First-principles data

r2SCAN meta-GGA predicts that Ti2PdRuSi4 (space group Pm) (3 GPa) has a D(E) averaged from about 0.2 eV below to about 0.2 eV above EF of 0.596 states/eV per atom.
GFN1-xTB (tight binding) gives Si-II (ε_[110] = +4.5%, uniaxial) a D(E) averaged from about 0.2 eV below to about 0.2 eV above EF of 0.557 states/eV per atom, a Fermi-surface average of vF of 8.078 10⁵ m/s, an energy difference ΔE with respect to the unstrained lattice of 19.84 meV per atom and a σ_uniaxial (tensile > 0) of 8.109 GPa.
DFT (PBE) gives HfNb2CN2 (space group P-3m1) a D(E) averaged from about 0.2 eV below to about 0.2 eV above EF of 0.378 states/eV per atom.
DFT (PBE) gives LaAgAu (space group P-6m2) a D(E) averaged from about 0.2 eV below to about 0.2 eV above EF of 0.814 states/eV per atom and a Fermi-surface average of vF of 4.389 10⁵ m/s.
DFT (PBEsol) predicts that ZrN (space group Fm-3m) (on the lattice of TiN) has a D(E) averaged from about 0.2 eV below to about 0.2 eV above EF of 0.256 states/eV per atom and a Fermi-surface average of vF of 12.31 10⁵ m/s.
DFT (PBEsol) gives IrSi (space group Pm-3m) (on the lattice of CoSi) a D(E) averaged from about 0.2 eV below to about 0.2 eV above EF of 0.900 states/eV per atom.
AM05 predicts that FePtNi2 (space group Pmmm) (+2.4% equibiaxial strain in (001)) has a D(E) averaged from about 0.2 eV below to about 0.2 eV above EF of 1.155 states/eV per atom, a Fermi-surface average of vF of 2.509 10⁵ m/s, a DOS spin polarization near EF of -60.97 % and a largest atomic spin magnetic moment of 2.859 μB.
r2SCAN meta-GGA gives CrCoNi2B4 (space group Pm) (-1.5% equibiaxial strain in (001)) a D(E) averaged from about 0.2 eV below to about 0.2 eV above EF of 0.522 states/eV per atom.
DFT (PBEsol) predicts that Cu3Al (space group Pmmn) (-3% biaxial strain in the (001) plane, other dimensions held) has a D(E) averaged from about 0.2 eV below to about 0.2 eV above EF of 0.292 states/eV per atom, an energy difference ΔE with respect to the unstrained lattice of 26.31 meV per atom and a mean in-plane stress σ∥ (positive = tensile) of -12.27 GPa.
DFT (PBEsol) predicts that TiBiFe2O6 (space group R3) has a D(E) averaged from about 0.2 eV below to about 0.2 eV above EF of 0.778 states/eV per atom, a DOS spin polarization near EF of 17.93 % and a largest atomic spin magnetic moment of 3.539 μB.
DFT (PBEsol) gives Hf2CN (space group R-3m) (ε_[100] = +1%, uniaxial) a D(E) averaged from about 0.2 eV below to about 0.2 eV above EF of 0.229 states/eV per atom and a Fermi-surface average of vF of 8.787 10⁵ m/s.
vdW-DF-cx predicts that ZrVWC2 (space group R3m) has a D(E) averaged from about 0.2 eV below to about 0.2 eV above EF of 0.329 states/eV per atom.
DFT (PBE) predicts that C15 NbCo2 (space group Fd-3m) has a D(E) averaged from about 0.2 eV below to about 0.2 eV above EF of 1.618 states/eV per atom, a DOS spin polarization near EF of -6.80 % and a largest atomic spin magnetic moment of 0.243 μB.
DFT-LDA predicts that ZrMoRu2N2 (space group P4mm) has a D(E) averaged from about 0.2 eV below to about 0.2 eV above EF of 0.768 states/eV per atom.
WC predicts that Ta3Mo2C5 (space group Immm) (+2% equibiaxial strain in (100)) has a D(E) averaged from about 0.2 eV below to about 0.2 eV above EF of 0.456 states/eV per atom.
vdW-DF-C09 gives In4C2Sn (space group R3m) (+4.5% (0001) biaxial strain, out-of-plane dimension fixed) a D(E) averaged from about 0.2 eV below to about 0.2 eV above EF of 0.306 states/eV per atom.
DFT (PBE) predicts that Ru2Rh (space group Cmcm) (-2% equibiaxial strain in (100)) has a D(E) averaged from about 0.2 eV below to about 0.2 eV above EF of 0.805 states/eV per atom.
r2SCAN meta-GGA gives SrCaTa2O6 (space group I-42m) a D(E) averaged from about 0.2 eV below to about 0.2 eV above EF of 0.266 states/eV per atom.
r2SCAN meta-GGA gives WMo3N4 (space group C2/m) (+6.75% shear strain between [100] and [010]) a D(E) averaged from about 0.2 eV below to about 0.2 eV above EF of 0.431 states/eV per atom, an energy difference ΔE with respect to the unstrained lattice of 38.41 meV per atom and a σ_shear of 17.91 GPa.
DFT-LDA gives Heusler Ru2HfSn (space group Fm-3m) a D(E) averaged from about 0.2 eV below to about 0.2 eV above EF of 0.116 states/eV per atom.
r²SCAN+rVV10+SOC gives Ti6BC3 (space group Amm2) (same cell size and shape as Mo6BC3) a D(E) averaged from about 0.2 eV below to about 0.2 eV above EF of 0.715 states/eV per atom.
DFT (PBE) gives NaFeAs (space group P4/nmm) (-3% (001) biaxial strain, out-of-plane dimension fixed) (remark: doubtful) a D(E) averaged from about 0.2 eV below to about 0.2 eV above EF of 0.591 states/eV per atom.
DFT (PBE) gives GeSi2C2Sn (space group P3m1) a D(E) averaged from about 0.2 eV below to about 0.2 eV above EF of 0.125 states/eV per atom.
DFT (PBEsol) predicts that Mn3AlC (space group Pm-3m) (-2.4% axial strain along [110] at fixed cross-section) has a D(E) averaged from about 0.2 eV below to about 0.2 eV above EF of 0.746 states/eV per atom, a DOS spin polarization near EF of -39.78 % and a largest atomic spin magnetic moment of 1.301 μB. Experiment gives unstrained Mn3AlC (perovskite type, Pm-3m) an ordered moment of 1.25 μB (for Mn).